P at the Σ27 (115)[1-10] symmetric tilt grain boundary in fcc Cu, substituting on the most compressed Cu site, one solute atom per 1.00 nm²
functional: DFT-r2SCAN
remark: this method missed its lab check
segregation energy from a substitutional site in bulk Cu (negative if bound): -0.16 eV